First-principles data

crystal & space group & case & method & remark & surface energy [J/m²] \\
\hline
Al$_2$InP$_3$(110) & Cmc2$_1$ & - & r²SCAN & - & 0.82 \\
Pt$_3$Gd(111) & Pm$\bar{3}$m & - & r²SCAN & - & 1.64 \\
SrCaCoN2 & C2/m & (20-1) surface & r²SCAN & - & 0.55 \\
Ti6AuIn & Pm-3 & (221) surface & PBEsol & - & 2.23 \\
fluorite-type BaCl$_2$(111) & - & - & r2SCAN+rVV10 & - & 0.29 \\
Nb$_3$Sb(210) & Pm$\bar{3}$n & - & r²SCAN & - & 2.16 \\
MoMg$_3$O$_6$(0001) & R3 & - & r²SCAN & - & 0.97 \\
orthorhombic Bi$_2$SiO$_5$(010) & Cmc2$_1$ & - & r²SCAN & - & 0.69 \\
Sr$_2$Fe$_3$SbP$_6$O$_{24}$(2$\bar{1}$$\bar{1}$6) & R3 & - & r2SCAN+U+rVV10 & perhaps lowered by a distortion & 1.10 \\
Tm2Mo3Si4 & P21/c & (011) surface & r²SCAN & - & 2.09 \\
Bi$_2$ZnSr(107) & I4/mmm & - & r²SCAN & - & 0.48 \\
Hf2CuSi2 & C2/m & (112) surface & r²SCAN & - & 1.92 \\